1. Cs2AuCl (P4/mmm): SevenNet-l3i5 (machine-learned potential) average volume per atom 40 Å³ per atom
2. ordered GaP0.6Sb0.4 (R3m): r²SCAN average volume per atom 24 Å³ per atom
3. Ta3InB (Pm-3m): LDA (remark: without LO-TO splitting) highest-frequency Γ mode without LO–TO splitting 725 cm-1
4. MgSnSSe (C2/m): HSE06 average volume per atom 23 Å³ per atom